Simulation summary

When an InNp2Pd2(100) slab (P4/mbm) (3.8 Å thick film) is calculated with DFT (LDA) (remark: not the ground state; doubtful), the density of states within about 0.2 eV of the Fermi level is 3.876 states/eV per atom.